Computed values

the bismuth niobium oxide BiNb3O9 in P2_1/m was studied in DFT (r2SCAN), where its shear modulus of elasticity equals 75.1 GPa, its Young's modulus E equals 186 GPa, its Poisson coefficient equals 0.24, its ρ equals 6.27 g/cm^3, its modulus of hydrostatic compression equals 116 GPa and its A_U equals 0.77.
the sodium nickel iron fluoride NaNiFeF6 in P-31c was studied in hybrid DFT (HSE06), where its calculated band gap E_g equals 4.40 eV.
Within DFT (r2SCAN), HfNb6Mo2 in C2/m is found to have a product of resistivity and electron mean free path along the least favourable axis of 11.2 ×10⁻¹⁶ Ω m².
Within hybrid DFT (HSE06), Pr3AsS5Cl2 in Cc (remark: 4f levels left out) is found to have a calculated minimum direct band gap of 3.13 eV.